First-principles data

PdNi2Al3 (P4/mmm), (101) surface, 13.8 Å film by optB86b-vdW (remark: doubtful: it includes the strain energy of another functional's geometry) → surface energy γ 2.2 J/m2
Lu2ZrO5(001) surface (Cmcm), 16.1 Å thick film by mBEEF → VBM depth below vacuum 5.0 eV